Task: estimate the DFT-r2SCAN result for Nb2CrMn (Fm-3m).
Answer: K_0 202 GPa

Task: estimate the DFT-r2SCAN result for Mg2ZrZn3 (P4/mmm).
Answer: K_0 72 GPa

Q: What does DFT-r2SCAN give for Y3RuIn3Ge2 (P-62m)?
A: The K_0 is 88 GPa.

Task: estimate the DFT-r2SCAN result for CaYPt2 (P4/mmm).
Answer: K_0 88 GPa

Q: What does DFT-r2SCAN give for SrPdIn2 (Cmcm)?
A: The K_0 is 52 GPa.

Q: What does DFT-r2SCAN give for Tl2Ta2(HP5O16)(PO4)2 (P21/m)?
A: The K_0 is 33 GPa.

Task: estimate the DFT-r2SCAN result for Zr3CoNiAuAl3 (P-6).
Answer: K_0 141 GPa

Task: estimate the DFT-r2SCAN result for beta-LiAl.
Answer: K_0 50 GPa

Task: estimate the DFT-r2SCAN result for ThVB4 (Cmmm).
Answer: K_0 210 GPa

Task: estimate the DFT-r2SCAN result for Pd6ZnAl (Cmmm).
Answer: K_0 169 GPa

Q: What does DFT-r2SCAN give for BiGaO4 (Cmmm)?
A: The K_0 is 181 GPa.

Q: What does DFT-r2SCAN give for KMgH9C2O10 (P-1)?
A: The K_0 is 37 GPa.

Task: estimate the DFT-r2SCAN result for CaZn2P2 (P-3m1).
Answer: K_0 74 GPa

Task: estimate the r2SCAN+rVV10 result for Ba2YSe3 (P-3m1).
Answer: K_0 54 GPa

Q: What does r2SCAN+U give for SnVSbO6 (P42nm)?
A: The K_0 is 216 GPa.

Q: What does DFT-r2SCAN give for Sc4SnC2Se (P-6m2)?
A: The K_0 is 109 GPa.